First-principles data

Q: What does PET-OMat-S (machine-learned potential) give for Ge in Ia-3 (+3% biaxial strain in the (110) plane)?
A: The energy relative to the unstrained cell is 13.37 meV/atom and the mean in-plane stress, positive in tension is 3.142 GPa.

Q: What does CHGNet 0.3.0 (machine-learned potential) give for ordered In₀.₅Ga₀.₅P in P3m1, #156 (under uniaxial strain of -1% in the [0001] direction)?
A: The energy relative to the unstrained cell is 0.362 meV/atom and the uniaxial stress, positive in tension is -0.456 GPa.

Task: estimate the MACE-MPA-0 (machine-learned potential) result for Co₂Ir in P3m1, #156 (under uniaxial strain of -1% in the [1-100] direction).
Answer: energy relative to the unstrained cell 1.581 meV/atom and uniaxial stress, positive in tension -4.108 GPa

Q: What does PET-OMAD-S (machine-learned potential) give for VInMg₂O₆ in Cc, #9 ((001) biaxial strain, ε∥ = +3%, ε⊥ = 0)?
A: The energy relative to the unstrained cell is 16.04 meV/atom and the mean in-plane stress, positive in tension is 6.815 GPa.

Task: estimate the SevenNet-l3i5 (machine-learned potential) result for CdMnSeTe in Cm (+1.5% uniaxial strain along [100]).
Answer: energy relative to the unstrained cell 0.701 meV/atom and uniaxial stress, positive in tension 0.491 GPa

Task: estimate the SevenNet-l3i5 (machine-learned potential) result for NbAlO₄ in Cmmm, #65 (under uniaxial strain of +2% in the [001] direction).
Answer: energy relative to the unstrained cell 4.042 meV/atom and uniaxial stress, positive in tension 6.059 GPa

Task: estimate the GGA-PBEsol result for NiCo₄Fe₅ in P4/mmm, #123 ((001) biaxial strain, ε∥ = +1%, ε⊥ = 0) (remark: doubtful).
Answer: energy relative to the unstrained cell 2.776 meV/atom

Task: estimate the PET-MAD-S 1.6 (machine-learned potential) result for cooperite (PtS) ((001) biaxial strain, ε = -0.75%).
Answer: energy relative to the unstrained cell 0.875 meV/atom and mean in-plane stress, positive in tension -1.000 GPa

Task: estimate the GFN1-xTB (tight binding) result for VN in P6₃/mmc, #194 ((0001) biaxial strain, ε∥ = -3%, ε⊥ = 0).
Answer: energy relative to the unstrained cell 8.218 meV/atom and mean in-plane stress, positive in tension -8.406 GPa

Task: estimate the rev-vdW-DF2 result for TiO₂ (anatase) (under uniaxial strain of -0.75% in the [001] direction).
Answer: energy relative to the unstrained cell 0.231 meV/atom and uniaxial stress, positive in tension -0.861 GPa

Q: What does SevenNet-l3i5 (machine-learned potential) give for ordered Ge₀.₇₅Si₀.₂₅O₂ in R-3, #148 ((0001) biaxial strain, ε∥ = +2.4%, ε⊥ = 0)?
A: The energy relative to the unstrained cell is 18.15 meV/atom and the mean in-plane stress, positive in tension is 13.30 GPa.

Task: estimate the PET-OMat-S (machine-learned potential) result for Cu₂Ni₃Co₃ in Pmm2, #25 ((100) biaxial strain, ε∥ = +2%, ε⊥ = 0).
Answer: energy relative to the unstrained cell 10.99 meV/atom and mean in-plane stress, positive in tension 7.582 GPa

Q: What does PET-MAD-S 1.6+D3(BJ) (machine-learned potential) give for ordered GaSe₀.₂₅S₀.₇₅ in P3m1, #156 ((0001) biaxial strain, ε = -0.8%)?
A: The energy relative to the unstrained cell is 1.080 meV/atom and the mean in-plane stress, positive in tension is -1.172 GPa.

Task: estimate the PET-MAD-S 1.6 (machine-learned potential) result for RbC₈ in P6/mmm, #191 ((0001) biaxial strain, ε = -1%).
Answer: energy relative to the unstrained cell 4.626 meV/atom and mean in-plane stress, positive in tension -5.681 GPa

Q: What does SevenNet-l3i5 (machine-learned potential) give for NbTiO₄ in Pmn2₁, #31 ((100) biaxial strain, ε = -1.2%)?
A: The energy relative to the unstrained cell is 3.202 meV/atom and the mean in-plane stress, positive in tension is -3.704 GPa.

Task: estimate the SevenNet-l3i5 (machine-learned potential) result for PdPtSi in P-62m, #189 ((0001) biaxial strain, ε = -1.5%).
Answer: energy relative to the unstrained cell 3.770 meV/atom and mean in-plane stress, positive in tension -2.779 GPa

Q: What does MACE-MPA-0 (machine-learned potential) give for an atomically thin sheet of Sn₃ZrS₈ (uniaxial ΔL/L0 = -0.75% along the in-plane direction orthogonal to a shortest lattice vector)?
A: The energy relative to the unstrained cell is 0.461 meV/atom and the uniaxial stress, positive in tension is -0.496 N/m.

Task: estimate the optB88-vdW result for GeSi3 in P-6m2 (+1.5% biaxial strain in the (11-20) plane).
Answer: energy relative to the unstrained cell 5.503 meV/atom and mean in-plane stress, positive in tension 2.756 GPa

Task: estimate the GGA-PBEsol result for ordered Ba₀.₅Sr₀.₅TiO₃ in P4mm, #99 (under uniaxial strain of +1.6% in the [110] direction).
Answer: energy relative to the unstrained cell 2.434 meV/atom and uniaxial stress, positive in tension 4.274 GPa

Q: What does MACE-MPA-0 (machine-learned potential) give for Pt2GeSi in Pmc21 (+1.12% shear strain between [001] and [100])?
A: The energy relative to the unstrained cell is 0.289 meV/atom and the shear stress is 0.516 GPa.

Q: What does r²SCAN give for perovskite ZrBaS₃ in Pnma, #62 ((100) biaxial strain, ε = +3%)?
A: The energy relative to the unstrained cell is 11.41 meV/atom and the mean in-plane stress, positive in tension is 2.426 GPa.

Task: estimate the PET-OMat-S (machine-learned potential) result for MnCdSe₂ in Cm, #8 ((010) biaxial strain, ε = +1.6%).
Answer: energy relative to the unstrained cell 2.797 meV/atom and mean in-plane stress, positive in tension 1.024 GPa

Task: estimate the PBEsol+D3 result for ordered Cd₀.₅Zn₀.₅Se in R3m, #160 ((0001) biaxial strain, ε = +3%).
Answer: energy relative to the unstrained cell 12.99 meV/atom and mean in-plane stress, positive in tension 2.686 GPa

Q: What does r²SCAN give for chalcopyrite SnCdSb₂ ((001) biaxial strain, ε = +1.5%)?
A: The energy relative to the unstrained cell is 2.536 meV/atom and the mean in-plane stress, positive in tension is 0.804 GPa.

Q: What does rev-vdW-DF2 give for Ge8SSe7 in Cm (+2.4% biaxial strain in the (001) plane)?
A: The energy relative to the unstrained cell is 7.265 meV/atom and the mean in-plane stress, positive in tension is 1.980 GPa.

Task: estimate the GFN1-xTB (tight binding) result for ordered InP₀.₈As₀.₂ in Imm2, #44 (under uniaxial strain of -1.5% in the [010] direction).
Answer: energy relative to the unstrained cell 1.296 meV/atom and uniaxial stress, positive in tension -1.007 GPa

Q: What does PET-MAD-S 1.6 (machine-learned potential) give for Ag4Cu5Sn2Sb in Cm (-3% biaxial strain in the (001) plane) (remark: doubtful: it relaxed to a cell whose proportions differ from the given one's by over 8%)?
A: The energy relative to the unstrained cell is 6.115 meV/atom and the mean in-plane stress, positive in tension is -1.944 GPa.

Q: What does GFN1-xTB (tight binding) give for In4PAs2Sb in R3m (-1.5% biaxial strain in the (0001) plane)?
A: The energy relative to the unstrained cell is 3.294 meV/atom and the mean in-plane stress, positive in tension is -1.228 GPa.

Q: What does EAM (force field) give for AlFe in Pm-3m, #221 (+2% strain along [001], no Poisson relaxation)?
A: The energy relative to the unstrained cell is 1.445 meV/atom and the uniaxial stress, positive in tension is 1.541 GPa.

Task: estimate the rigid-ion Morse (force field) result for GeSi₂O₆ in C2, #5 ((001) biaxial strain, ε = +2.4%).
Answer: energy relative to the unstrained cell 3.526 meV/atom and mean in-plane stress, positive in tension 1.690 GPa

Task: estimate the GGA-PBEsol result for Co₃Pt₃Fe₂ in P4mm, #99 ((001) biaxial strain, ε = +2.4%) (remark: doubtful).
Answer: energy relative to the unstrained cell 12.04 meV/atom

Q: What does PET-OMAD-S (machine-learned potential) give for PtHfSi in Pnma, #62 ((001) biaxial strain, ε = +1%)?
A: The energy relative to the unstrained cell is 3.160 meV/atom and the mean in-plane stress, positive in tension is 3.149 GPa.